Simulation summary

compound & space group & method & result \\
\hline
Cs4F12Hg3Sr & Im-3m & DFT (r2SCAN) & ⟨V_Bader⟩(Cs) 34.4 Å^3; ⟨V_Bader⟩(Sr) 16.1 Å^3; ⟨V_Bader⟩(Hg) 17.7 Å^3; ⟨V_Bader⟩(F) 15.8 Å^3 \\
Al3PdSc3Sn2 & P-62m & DFT (r2SCAN) & ⟨V_Bader⟩(Sc) 12.3 Å^3; ⟨V_Bader⟩(Pd) 31.9 Å^3; ⟨V_Bader⟩(Al) 12.3 Å^3; ⟨V_Bader⟩(Sn) 35.1 Å^3 \\
FLa3Mo4O16 & P-1 & DFT (r2SCAN) & ⟨V_Bader⟩(La) 17.9 Å^3; ⟨V_Bader⟩(Mo) 10.9 Å^3; ⟨V_Bader⟩(O) 16.2 Å^3; ⟨V_Bader⟩(F) 13.5 Å^3 \\
C26H24Cl2CoN8O10S2 & P-1 & r2SCAN+rVV10 & ⟨V_Bader⟩(Co) 9.4 Å^3; ⟨V_Bader⟩(C) 9.9 Å^3; ⟨V_Bader⟩(O) 16.4 Å^3; ⟨V_Bader⟩(N) 13.8 Å^3; ⟨V_Bader⟩(H) 5.9 Å^3; ⟨V_Bader⟩(S) 24.9 Å^3 \\
Na2CaCdF6 & P21/c & DFT (r2SCAN) & ⟨V_Bader⟩(Na) 8.7 Å^3; ⟨V_Bader⟩(Ca) 11.5 Å^3; ⟨V_Bader⟩(Cd) 14.3 Å^3; ⟨V_Bader⟩(F) 16.3 Å^3 \\
Sn2P2O7 & C2/c & r2SCAN+rVV10 & ⟨V_Bader⟩(Sn) 22.8 Å^3; ⟨V_Bader⟩(P) 2.8 Å^3; ⟨V_Bader⟩(O) 16.0 Å^3 \\
AtBaHO & Pnma & r2SCAN+rVV10 & ⟨V_Bader⟩(Ba) 27.3 Å^3; ⟨V_Bader⟩(O) 18.0 Å^3; ⟨V_Bader⟩(H) 3.6 Å^3; ⟨V_Bader⟩(At) 54.8 Å^3 \\
Ni2Se8Ta11 & Pnnm & DFT (r2SCAN) & ⟨V_Bader⟩(Ni) 14.5 Å^3; ⟨V_Bader⟩(Ta) 15.3 Å^3; ⟨V_Bader⟩(Se) 25.9 Å^3 \\
As2NpSr & R-3m & r2SCAN+rVV10 & ⟨V_Bader⟩(Sr) 19.7 Å^3; ⟨V_Bader⟩(Np) 21.8 Å^3; ⟨V_Bader⟩(As) 34.8 Å^3 \\
Mg2Sn3O8 & C2/m & DFT (r2SCAN) & ⟨V_Bader⟩(Mg) 5.4 Å^3; ⟨V_Bader⟩(Sn) 10.0 Å^3; ⟨V_Bader⟩(O) 15.1 Å^3 \\
Sr4FeRh2O9 & P321 & r2SCAN+U & ⟨V_Bader⟩(Sr) 16.2 Å^3; ⟨V_Bader⟩(Fe) 9.1 Å^3; ⟨V_Bader⟩(Rh) 10.9 Å^3; ⟨V_Bader⟩(O) 13.2 Å^3 \\
Cl10NbP & P-1 & r2SCAN+rVV10 & ⟨V_Bader⟩(Nb) 10.7 Å^3; ⟨V_Bader⟩(P) 5.8 Å^3; ⟨V_Bader⟩(Cl) 29.2 Å^3 \\